Computed values

hydroxylated monoclinic HfO2(-111), with 2.3 terminal OH and 2.3 bridging OH per nm², C atom (bonded to 3 H and Hf, and to Hf of the surface) of intact adsorbed HfCp2Me2, coverage 0.76 per nm² | PBEsol ΔSCF on r²SCAN+rVV10 geometries (remark: its lab check passed, but had no case like this) | C 1s BE (vs. E_vac of the adsorbate-free surface, one-point calibration to experiment): 288.64 eV
I_Si defect 2.3 Å beneath the Mo/Si-terminated tetragonal MoSi2(110) surface | RPBE on rescaled rev-vdW-DF2 geometries (remark: the same calculation in rev-vdW-DF2 missed its lab check on pure metals) | formation energy of substitutional I on the Si site relative to HI(g) − 1/2 H2(g) and Si(s): 4.71 eV | energy change on moving the impurity to this site from an equivalent site 4.5 Å below the surface: -0.38 eV
the third transition state in the aqueous cleavage of the Si-O bond of Si(OSiH3)F2-OSiH3 (a cluster model of SiO2) by acid hydrolysis with H3O⁺, 4 further explicit waters, etchant at 1 mol/L, associative path; at this point: Si-O breaks | ωB97M-V/SMD//B3LYP-D4 | bond order (Wiberg) of the Si–O linkage to the departing fragment: 0.21 | IAO atomic charge at the Si centre: 2.01 e | leaving-oxygen IAO charge: -0.86 e
α-cristobalite SiO2(101) with 4.9 single silanols per nm², band of the Si-O stretch of OH bonded to Si (mixed with the wag of SiH2 bonded to N and O; the lower in wavenumber of 2 such; 2 modes per cell) at the reacting site after the step O-SiMe3* + SiH2(NEt2)2 → O-SiH2(NEt2)* + SiMe3(NEt2) (earlier: SiMe3(NMe2) binds at O-H and loses NMe2 as HNMe2), 1.6 nm² cell | r²SCAN+rVV10 (remark: such values missed their lab check in r2SCAN+rVV10; the product may have lower forms) | intensity-weighted mean harmonic frequency: 913 cm^-1
a single Zn adatom at an A step (with a square microfacet) of Zn(0001) | PBEsol (remark: the same calculation in r2SCAN+rVV10 missed its lab check on metal adatoms) | E_ads at the step foot (vs. free atom, negative = bound): -1.330 eV
t-phase Hf0.5Zr0.5O2 (P42/nmc) doped with 6.25% Al (cation-site basis) and 3.12% F (anion-site basis), zero stress, one Hf15Zr15Al2O62F2 special quasirandom structure (SQS) | PBEsol (remark: not checked against measurements) | mean optical dielectric constant: 5.17
clean W(110) surface, As atom (bonded to 3 H, and to W of the surface) of intact adsorbed AsH3, adsorption density 0.88 nm⁻² | r²SCAN on r²SCAN+rVV10 geometries (remark: at best metastable, as a reacted form is lower) | Bader charge on As in the ground state: 0.66 e | final-state partial charge on As from Bader analysis, including the charge of the core hole: 0.35 e | ΔN_Bader of the adsorbate (core-hole state minus ground state, overestimates charge transfer): 0.73
interstitial C near the SiO2/4H-SiC interfaces on both polar faces (model 3), 4H-SiC(0001) Si-face/SiO2 interface 1, site 1.5 Å on the 4H-SiC side, 2 C and 1 Si bonds at charge +2 vs. 1 C and 3 Si bonds at charge -2 | HSE06 (remark: one site in one model; this method missed its lab check) | C-13 Fermi-contact coupling constant of the atom with the highest spin density, charge state 0: 33.6 MHz
amorphous Hf2Si2O5N2, reaction Hf-N + H2 → Hf-H + H-N of one molecule with one Hf-N bond, at one 2.46 Å bond picked as typical, with the attacked Hf bonded to 5 O and 3 N, and the leaving N to 1 Si and 3 Hf at angles of 94°, 94° and 127° to the bond | transition-state theory on r²SCAN+rVV10 (remark: not checked against measurements; a learned potential made the glass; the search is unsure in glasses with a metal; rough, as the saddle's unstable mode wasn't resolved; a higher saddle may lie on the way; no tunnelling or back reaction) | base-10 logarithm of the unimolecular rate constant in s⁻¹ for reaction of the pre-reactive complex at 400 °C: 4.2 | log10 of the reaction rate per bond in s⁻¹ at 400 °C, in equilibrium with the gas at 1 bar: -10.3 | base-10 logarithm of the unimolecular rate constant in s⁻¹ for reaction of the pre-reactive complex at 900 °C: 7.3 | log10 of the reaction rate per bond in s⁻¹ at 900 °C, in equilibrium with the gas at 1 bar: -3.5
bare wurtzite ZnO(10-10), ordered monolayer of the thiol C12H23F3S (R-SH → RS* + H*, R = 12,12,12-trifluorododecyl, H* on a surface anion), 2.39 molecules per nm², 2 per cell | r²SCAN+rVV10 on rev-vdW-DF2 geometries (remark: this kind of calculation missed its lab check; such changes were mostly too negative) | ΔΦ (vacuum level shift, no band bending): -0.69 eV
N on Si's site with added H near the interface of Si3N4 on Si(001), 4.3 Å into the Si from interface 1 | HISS (remark: one site in one model; not checked against measurements) | hydrogen binding energy (positive when bound, relative to the free atom) for a charge-conserving reaction at q = +1: 2.04 eV | H binding energy with respect to the isolated atom, Fermi energy at the valence-band edge of Si (positive if binding is favourable): 2.58 eV
bare Ta(110) surface, ordered monolayer of the phosphonic acid C12H11O3P (R-PO(OH)2 → RPO3H* + ½ H2, R = biphenyl-4-yl), areal density 5.21 nm⁻², 2-molecule supercell | optB88-vdW on rev-vdW-DF2 geometries (remark: not checked against measurements; a proton has passed between the heads, so the equation gives their average form) | reaction energy per molecule relative to the uncoated surface and gas-phase molecules (negative = favorable): -3.50 eV
beta-Ga2O3, nearest-neighbor In_Ga–Va_Ga pair, q = -3, on the Ga site (4 O, 1.84–1.87 Å), the Ga site (4 O, 1.84–1.87 Å), the Ga site (4 O, 1.84–1.87 Å) and the Ga site (6 O, 1.94–2.08 Å) | r2SCAN (remark: such values missed their lab check, which had only other elements) | defect-induced change in the 2p binding energy of one gallium atom 1.5 Å from the center of the defect (initial-state model, relative to the perfect crystal): -1.14 eV | defect-induced change in the 2p binding energy of one gallium atom 1.9 Å from the center of the defect (initial-state model, relative to the perfect crystal): -1.42 eV
co-substituted layered hexagonal Al0.75Sc0.25N (no buckling allowed) with Ca at a cation fraction of 2.08% and O at an anion fraction of 2.08%, zero stress, one Al35Sc12CaN47O special quasirandom structure (SQS) | LDA (remark: not checked against measurements) | relative energy (wurtzite phase = 0): 74.3 meV per formula unit
amorphous mixed oxide of indium, gallium and zinc in the atomic proportions 1:4:1, Ga atom (bonded to 4 O; 3.13 Å from the defect) at interstitial H (charge -1; as H on metal; nearest metals Ga at 1.7 Å, Zn at 1.9 Å, Zn at 2.6 Å, Ga at 3.1 Å and Ga at 3.3 Å) | HSE06 on r²SCAN geometries (remark: such values missed their lab check; a learned potential made the glass; usually not the lowest form at this charge) | C_Q(⁷¹Ga): -15.7 MHz
ZnGaInO4 (space group P2/m, no. 10), nearest-neighbor W_In–O_i pair, ordered cation arrangement, at the In site with 6 O nearest neighbours, mean distance 2.19 Å, net magnetization 1 μB in charge state +2 and 0 μB in charge state +1, metastable structure in charge state +1 | r²SCAN + one-dimensional multiphonon theory with HSE06 coupling (remark: one charge is never the lowest (negative U); the carrier changes its orbital on the way; other routes probably dominate; such values missed their lab check badly, and real capture can be far faster) | electron-capture cross section of the +2 charge state at 300 K, direct multiphonon process: 4.9e-16 cm²
amorphous GaZnO_x (Ga/Zn = 5/1), Ga atom (with a share of the trapped electrons; neighbours O at 1.86, 1.86 and 1.91 Å; nearest metal Ga at 2.40 Å; 1.43 Å from the defect) at an O vacancy (charge 0; the missing O was bonded to 3 Ga; nearest metals Ga at 1.4 Å, Ga at 1.6 Å, Ga at 2.6 Å, Ga at 3.3 Å and Ga at 3.3 Å) | HSE06 ΔSCF on r²SCAN geometries (remark: not checked against measurements; a learned potential made the glass; includes a lasting rearrangement of the glass) | Ga 2p binding energy relative to the average for gallium in the defect-free film: -0.23 eV
gaseous SiHClBr, name: bromochlorosilyl radical | G0W0@ωB97X-D3(BJ)//ωB97X-D3(BJ) (remark: not checked against measurements) | binding energy of the occupied level numbered 7 from the HOMO, degenerate sets counted once: 13.8 eV | binding energy of the occupied level numbered 8 from the HOMO, degenerate sets counted once: 14.1 eV | binding energy of the occupied level numbered 9 from the HOMO, degenerate sets counted once: 14.4 eV | binding energy of the occupied level numbered 10 from the HOMO, degenerate sets counted once: 17.4 eV | binding energy of the occupied level numbered 11 from the HOMO, degenerate sets counted once: 17.9 eV | binding energy of the occupied level numbered 12 from the HOMO, degenerate sets counted once: 24.6 eV
Si(111) covered by 1 ML Cl (one per top Si atom), etch step F2(g) → F (on its neighbour Si) + F (on the site's own Si), with the surface's Si-Si and Si-Si (the named bond) parted, and Si-Cl formed (the first reaction of F2 near the Si-Si back bond of (*Si)2SiCl2; once the site has reacted with 1 Cl2), surface unit cell of 1.15 nm² | rev-vdW-DF2//r²SCAN+rVV10 (remark: not checked against measurements; an adsorbed atom starts beneath the surface; includes the strain of a crowded layer) | binding energy of the reactant on the surface before reaction (negative if bound): -0.11 eV | reaction energy with the separated reactants as the zero of energy: -7.20 eV
zinc-blende GaAs (space group F-43m, no. 216), nearest-neighbor B_Ga–Va_As pair, net magnetization 0 μB (q = +1), 1 μB (q = 0), metastable geometry for q = 0 | r²SCAN + one-dimensional multiphonon theory with HSE06 coupling (remark: from an extrapolated curve; other routes probably dominate; such values missed their lab check badly, and real capture can be far faster) | direct MPE hole capture cross section at 300 K (initial charge 0): 1.4e-19 cm²
NiSi2 (space group Fm-3m, no. 225), Au_Si, Δμi ≤ 0 and vacancy E_f ≥ 0 as the only bounds on the rich limits, no limits from other compounds | RPBE on r²SCAN geometries (remark: not checked against measurements) | dissolution energy of Au from bulk Au (Ni-rich): -0.27 eV | dissolution energy of Au from bulk Au (Si-rich): 0.20 eV
IrAl3 (space group P63/mmc, no. 194), substrate-free layer, 0.43 nm thick, parallel to the (11-20) plane, 2-monolayer film, J ∥ [1-100], 300 K | PBEsol on rescaled r²SCAN geometries (remark: not checked against measurements) | ballistic-limit G/W: 2.74 G₀/nm | Sharvin conductance per unit area: 0.498 ×10¹⁵ S/m² | specific ballistic conductance (G/A) divided by its bulk value: 1.88 | fraction of bulk conductivity at the same constant scattering time: 1.24
the aqueous cleavage of the Ge-Si bond of Ge(OH)2-Si on an edge of a ten-atom cage cut from silicon and capped with H, as on a (100) face, with Si elsewhere (a cluster model of SiGe) by water, 3 further explicit waters, in pure water, direct path with no adduct | PBE0-D3(BJ)/SMD//B3LYP-D4 (remark: this method missed its lab check) | reactant-complex free energy at 25 °C, referenced to the free reactants: 2.4 kJ/mol | G(intermediate) − G(separated reactants) at 25 °C (bond broken, new group on the center): 122.9 kJ/mol | relative Gibbs energy of TS2 (hydrogen transfer, 25 °C, separated reactants as zero): 123.5 kJ/mol | Gibbs free energy of the product complex relative to the separated reactants at 25 °C: 26.0 kJ/mol
perovskite BaTiO3 with 1 Ba replaced by Ca and 1 Ti by Hf in a supercell of 8 formula units, single quasirandom supercell with R3m symmetry at zero stress | DD-PBE0 on r²SCAN+rVV10 geometries (remark: not checked against measurements) | calculated E_gap: 4.04 eV